* (10-10)-oriented trigonal ZnPtCs2 surface (P-3m1, No. 164): r2SCAN+rVV10 surface energy per unit area 0.26 J m⁻²
* (111)-oriented triclinic InPb5Cs6Br18 surface (P-1, No. 2): r2SCAN+rVV10 (remark: may be polar) surface energy per unit area 0.29 J m⁻²
* (20-1)-oriented monoclinic Ga4BeMg4 surface (C2/m, No. 12): r2SCAN surface energy per unit area 0.81 J m⁻²
* (11-20)-oriented rhombohedral NaTiO4H3 surface (R-3, No. 148): r2SCAN surface energy per unit area 0.35 J m⁻²
* Ta4Co3Au2 (I4/mmm), (110) surface: r2SCAN surface energy per unit area 2.25 J m⁻²
* (0001)-oriented hexagonal Ta2FeN3 surface (P6_3/mmc, No. 194): r2SCAN (remark: perhaps lowered by a distortion) surface energy per unit area 2.27 J m⁻²
* (211)-oriented cubic Ag3AsO4 surface (P-43n, No. 218): r2SCAN surface energy per unit area 0.54 J m⁻²
* (102)-oriented monoclinic SnLa3CsTe3 surface (P2_1/m, No. 11): r2SCAN surface energy per unit area 0.43 J m⁻²
* (012)-oriented orthorhombic Pd2NiSi3 surface (Pnma, No. 62), no spin: r2SCAN surface energy per unit area 1.43 J m⁻²
* (017)-oriented orthorhombic Rh2Ni3 surface (Immm, No. 71): r2SCAN surface energy per unit area 2.14 J m⁻²
* (01-18)-oriented rhombohedral VTi3NaO3 surface (R3m, No. 160): r2SCAN+rVV10 surface energy per unit area 1.46 J m⁻²
* (10-11)-oriented hexagonal Ag35Se surface (P-6m2, No. 187): r2SCAN surface energy per unit area 0.94 J m⁻²